{"formula": "Mn3Fe5", "sg": "Cmm2", "xc": "MEAM (force field)", "polycrystalline shear modulus in the Voigt-Reuss-Hill approximation [GPa]": 69.36, "aggregate Young's modulus Y (VRH) [GPa]": 181.8}
{"formula": "Zn4InAlO7", "sg": "P63/mmc", "xc": "PBE", "ΔE_f [eV per atom]": -1.76}
{"formula": "gallium(II) sulfide", "case": "two-dimensional (2D) nanosheet, both in-plane lattice constants changed by +2.4%", "xc": "PBE", "IP [eV]": 6.16}
{"formula": "BaLa2TiO6", "sg": "R32", "xc": "r2SCAN0", "calculated bandgap energy [eV]": 4.54}
{"formula": "FeCoPtNi", "sg": "Pmmm", "case": "-1.5% uniaxial strain parallel to [010]", "xc": "MACE-MPA-0 (machine-learned potential)", "V/N [A^3/atom]": 12.6}
{"formula": "w-boron nitride", "sg": "P6_3mc", "case": "under biaxial strain of +0.8% in the (11-20) plane", "xc": "GW (G0W0@PBE)", "calculated bandgap energy [eV]": 6.68, "observed": "unstrained BN (hexagonal, P63/mmc): band gap 5.95 eV (single crystal, direct, estimated from experiment)"}
{"formula": "Cd2SeTe", "sg": "R3m", "case": "under biaxial strain of -3.6% in the (0001) plane", "xc": "PBEsol", "V/N [A^3/atom]": 29.9}
{"formula": "Li2BiNbO6", "sg": "Amm2", "xc": "SevenNet-0 (machine-learned potential)", "V/N [A^3/atom]": 15.6}
{"formula": "Sc5GaN6", "sg": "P2/m", "xc": "PET-MAD-S 1.6 (machine-learned potential)", "bulk elastic modulus [GPa]": 204}
{"formula": "platinum silicide", "sg": "P2_13", "xc": "PBE", "lowest optical-branch frequency at the BZ center (negative for an imaginary mode) [cm⁻¹]": 51.54}
{"formula": "AgO4I", "sg": "I-42m", "xc": "vdW-DF-C09", "lowest optical-branch frequency at the BZ center (negative for an imaginary mode) [cm⁻¹]": 77.48}
{"formula": "Mo4S3Se2Te3", "sg": "Pm", "case": "(001) biaxial strain, ε_∥ = +3%, ε_⊥ = 0", "xc": "LDA", "hole effective mass m_h* harmonically averaged over directions [m_e]": 0.952}